PET-MAD-S 1.6 (machine-learned potential) gives neutral Ag on the Al site (next to 4 Ag and 8 Al) in Al$_{3}$Ag (space group No. 65) (32-atom cell, Ag-rich) a defect formation energy of -0.07 eV.
LAK gives a sheet of WSSe (space group No. 160) (3 layers) (remark: doubtful) an electron affinity of 3.16 eV.
DFT (PBE) gives Al$_{2}$GaPAs$_{2}$ (11$\bar{2}$0) (space group No. 156) (7.9 Å film) a calculated smallest direct gap of 1.416 eV.
DFT-LDA gives zinc-blende SiGe (space group No. 216) a bulk modulus of 86 GPa.
DFT (PBEsol) predicts that a B atom occupying a Si lattice site (site 2 of 9) in GeSi$_{3}$ (space group No. 8) (2.78% B) has a lattice constant a of 20.07 Å, a lattice constant b of 3.859 Å, a lattice constant c of 6.688 Å, a mean distance from the doped site to its 4 nearest neighbours of 2.080 Å and a change in volume per atom of -1.979 %.
MACE-MPA-0 (machine-learned potential) predicts that SnNiCuAg (space group No. 216) has a shear modulus (Hill average) of 25.29 GPa, a Young's modulus (Hill average) of 70.41 GPa, an elastic constant C11 of 116.2 GPa, an elastic constant C12 of 104.9 GPa and an elastic constant C44 of 59.96 GPa.
DFT-LDA gives an I atom occupying a S lattice site in 2H-SnS$_{2}$ (space group No. 164) (under +1.6% of biaxial strain in the (0001) plane, 1 in 18) a calculated widest gap near the Fermi level of 1.079 eV and a calculated gap between filled and empty levels of 0.000 eV. Experimentally, undoped SnS2 (P-3m1) has a band gap of 2.28 eV (single crystal, 300 K, indirect, XPS and IPES).
DFT (PBE) predicts that an Y atom occupying a Zr lattice site in ZrO$_{2}$ (space group No. 68) (under +1.5% of biaxial strain in the (110) plane, 12.5% Y) has a net spin moment of the cell of 0.984 μB and a largest spin moment on one atom of 0.049 μB.
r2SCAN meta-GGA gives a neutral vacancy on the H sublattice in KCsHCl (space group No. 99) (32-atom cell) a mean outward shift of the defect site's first shell of neighbours of 0.671 Å and a largest shift of a host atom of 0.671 Å.
DFT (PBE) gives a (010)-oriented AlGaIn₂Sb₄ surface (space group Cm, #8) (11.4 Å film) a calculated band gap of 0.58 eV.
DFT (PBE) gives P substituting for Si (site 4 of 4) in GeSi7 (space group P-4m2) (under -3% of biaxial strain in the (001) plane, 1 in 28) a lattice constant a of 3.780 Å, a lattice constant c of 11.17 Å, a mean distance from the doped site to its 4 nearest neighbours of 2.339 Å and a change in volume per atom of -0.387 %.
PBE+D3 predicts that K2SeBr3Cl3 (space group R-3m) (remark: doubtful: it includes the strain energy of another functional's geometry) has an energy of formation of -1.46 eV per atom.